Computed values

Calculations on a Zr atom (bonded to 6 O at 2.07 to 2.31 Å and 1 F at 2.16 Å; bonded to the added F; 2.8 Å into the orthorhombic Hf0.5Zr0.5O2 from the electrode's outer plane that the polarization points towards) at interstitial F (1.1 Å outside the electrode's outer plane that the polarization points towards) in a stack of TiN(111)–Hf0.5Zr0.5O2–TiN(111) sandwich structure with Hf0.5Zr0.5O2 in the orthorhombic phase with r2SCAN ΔSCF (remark: atoms' shifts narrowly missed their lab check; one small model of the interface; the stack's own moments are left out; a final state screened by an electron from the metal, up to 1 eV under the poorly screened one; the oxide's binding energies are probably too high) yield a difference of the Zr 3d binding energy from that of gaseous ZrF4 (the solid's counted from the Fermi level, and the gas's from the vacuum level) of -9.20 eV.
With PBEsol ΔSCF on r2SCAN geometries, we obtain for a Zr atom (bonded to 6 O at 2.03 to 2.24 Å; 3.5 Å from the defect's centre; 3.2 Å into the orthorhombic Hf0.5Zr0.5O2 from the electrode's outer plane that the polarization points towards) at N on O's site (in the electrode's outer plane that the polarization points towards) in a stack of orthorhombic Hf0.5Zr0.5O2 between W(001) electrodes with 6.0 more O per nm² (remark: atoms' shifts narrowly missed their lab check; one small model of the interface; the stack has a lower, rebuilt form; includes a wider rearrangement of the stack; atoms move off their sites; a final state screened by an electron from the metal, up to 1 eV under the poorly screened one; the oxide's binding energies are probably too high) a difference of the Zr 3d binding energy from that of gaseous ZrF4 (the solid's counted from the Fermi level, and the gas's from the vacuum level) of -9.24 eV.
With LAK ΔSCF on r2SCAN geometries, we obtain for a Zr atom (bonded to 6 O at 2.03 to 2.31 Å and 1 F at 2.14 Å; bonded to the added F; 3.3 Å into the monoclinic ZrO2(010) from the electrode's outer plane) at F on O's site (2.0 Å into the monoclinic ZrO2(010) from the electrode's outer plane) in a stack of monoclinic ZrO2(010) between TiN(001) electrodes with 5.5 more O per nm² (remark: atoms' shifts narrowly missed their lab check; one small model of the interface; a final state screened by an electron from the metal, up to 1 eV under the poorly screened one; the oxide's binding energies are probably too high) a difference of the Zr 3d binding energy from that of gaseous ZrF4 (the solid's counted from the Fermi level, and the gas's from the vacuum level) of -8.72 eV.